- hexagonal Au2Cu intermetallic [P-62m, hexagonal], (10-10) slab, 13.0 Å thick film: vdW-DF-C09 vacuum work function 4.92 eV
- tetragonal CaRu2C2 (calcium ruthenium carbide) [I4/mmm, tetragonal], (100) slab, 3.8 Å thick film: TM vacuum work function 4.23 eV
- tetragonal Y2Pt2In intermetallic [P4/mbm, tetragonal], (100) slab, 15.4 Å thick film: DFT-r2SCAN vacuum work function 3.25 eV
- Ni2AgIn2 intermetallic, (11-20)-cut slab, ≈9 Å thick, Ag → Co substitution at the outermost Ag sites: DFT-HSE06 (remark: doubtful) vacuum work function 4.27 eV